Simulation summary

ordered Ta0.5Nb0.5MoNi6 (Pmm2), -2.25% biaxial strain parallel to (001), zero out-of-plane strain
functional: DFT (LDA)
remark: doubtful
strain-induced change in total energy: 24.01 meV/atom

Hf3Ti3N4O6 (Cm), +2.4% biaxial strain in the (001) plane
functional: SevenNet-l3i5+D3(BJ) (machine-learned potential)
strain-induced change in total energy: 16.00 meV/atom
average in-plane stress (tensile positive): 8.159 GPa

ordered Zn0.25Cd0.75O (P-43m), +1% (001) biaxial strain
functional: PET-OMat-S+D3(BJ) (machine-learned potential)
strain-induced change in total energy: 0.614 meV/atom
average in-plane stress (tensile positive): 0.630 GPa

alpha-Si3N4 (P31c), -1.5% biaxial strain in the (11-20) plane, other dimensions held
functional: PET-OMAD-S (machine-learned potential)
strain-induced change in total energy: 8.165 meV/atom
average in-plane stress (tensile positive): -8.480 GPa

In2Ga2AlAs5 (R3m), +1.2% shear strain between [11-20] and [1-100]
functional: DFT-PBEsol
strain-induced change in total energy: 0.390 meV/atom
stress in shear: 0.428 GPa

rubidium thallium bismuth oxide RbTlBi2O4 (C2), ε_[100] = +2%, uniaxial
functional: DFT-PBE
strain-induced change in total energy: 0.705 meV/atom
tension-positive uniaxial stress: 0.465 GPa

Si2CGe (R3m), -0.5% (0001) biaxial strain
functional: DFT-PBE
remark: doubtful
strain-induced change in total energy: 0.440 meV/atom

Sr2BN2Br (R-3m), -1% (0001) biaxial strain
functional: revPBE+D3(BJ)
strain-induced change in total energy: 1.228 meV/atom
average in-plane stress (tensile positive): -0.946 GPa